crystal & space group & functional & lowest zone-center optical phonon frequency (negative if imaginary) [cm⁻¹] \\
\hline
orthorhombic TaWMo$_{2}$C$_{4}$ & Pmm2 & PET-OMat-S (machine-learned potential) & 161.3 \\
trigonal La$_{2}$Zn$_{3}$ & P$\bar{3}$m1 & vdW-DF-cx & 82.77 \\